Computed values

## KTi2F7 in P2/m
r²SCAN+U and HSE06 results
vibrational frequency with the highest IR intensity: 499 cm^-1
band strength A of the most intense IR absorption: 1010 km/mol
total infrared absorption intensity: 3957 km/mol
wavenumber of the highest-lying longitudinal polar phonon: 662 cm^-1

## Y₂AgAuS₄ in P6̄m2
r²SCAN+rVV10 and r²SCAN results
vibrational frequency with the highest IR intensity: 220 cm^-1
band strength A of the most intense IR absorption: 1442 km/mol
total infrared absorption intensity: 2530 km/mol
wavenumber of the highest-lying longitudinal polar phonon: 403 cm^-1

## SrBiO2I in Cmcm
DFT (r2SCAN) results
vibrational frequency with the highest IR intensity: 291 cm^-1
band strength A of the most intense IR absorption: 1449 km/mol
total infrared absorption intensity: 3000 km/mol
wavenumber of the highest-lying longitudinal polar phonon: 563 cm^-1

## NaSrAs in P6̄2m
r²SCAN+rVV10 and r²SCAN results
vibrational frequency with the highest IR intensity: 128 cm^-1
band strength A of the most intense IR absorption: 175 km/mol
total infrared absorption intensity: 654 km/mol
wavenumber of the highest-lying longitudinal polar phonon: 221 cm^-1

## tin disulfide (SnS₂) in R3̄m
r²SCAN+rVV10 and r²SCAN results
vibrational frequency with the highest IR intensity: 208 cm^-1
band strength A of the most intense IR absorption: 1091 km/mol
total infrared absorption intensity: 1191 km/mol
wavenumber of the highest-lying longitudinal polar phonon: 361 cm^-1

## SCBO (SrCu₂(BO₃)₂) in I4̄2m
r²SCAN and HSE06 results
vibrational frequency with the highest IR intensity: 1332 cm^-1
band strength A of the most intense IR absorption: 3524 km/mol
total infrared absorption intensity: 7095 km/mol
wavenumber of the highest-lying longitudinal polar phonon: 1424 cm^-1

## Ba₃PtO₄ in I4/mmm
DFT (r2SCAN) results
vibrational frequency with the highest IR intensity: 488 cm^-1
band strength A of the most intense IR absorption: 3650 km/mol
total infrared absorption intensity: 5417 km/mol
wavenumber of the highest-lying longitudinal polar phonon: 609 cm^-1

## In₂CrTeO₈ in Cmmm
r²SCAN and HSE06 results
vibrational frequency with the highest IR intensity: 511 cm^-1
band strength A of the most intense IR absorption: 3026 km/mol
total infrared absorption intensity: 11927 km/mol
wavenumber of the highest-lying longitudinal polar phonon: 836 cm^-1

## HgZnTe2 in Pmn21
r²SCAN+rVV10 and r²SCAN results
vibrational frequency with the highest IR intensity: 169 cm^-1
band strength A of the most intense IR absorption: 90.2 km/mol
total infrared absorption intensity: 546 km/mol
wavenumber of the highest-lying longitudinal polar phonon: 191 cm^-1

## alpha-silver gallium oxide in R3̄m
DFT (r2SCAN) results
vibrational frequency with the highest IR intensity: 365 cm^-1
band strength A of the most intense IR absorption: 1425 km/mol
total infrared absorption intensity: 2288 km/mol
wavenumber of the highest-lying longitudinal polar phonon: 687 cm^-1

## AlCrS₃ in Cmc2₁
r²SCAN+rVV10 and PBEsol+U results
vibrational frequency with the highest IR intensity: 508 cm^-1
band strength A of the most intense IR absorption: 537 km/mol
total infrared absorption intensity: 1760 km/mol
wavenumber of the highest-lying longitudinal polar phonon: 543 cm^-1

## CuBS₂ in P2₁
DFT (r2SCAN) results
vibrational frequency with the highest IR intensity: 839 cm^-1
band strength A of the most intense IR absorption: 890 km/mol
total infrared absorption intensity: 1627 km/mol
wavenumber of the highest-lying longitudinal polar phonon: 902 cm^-1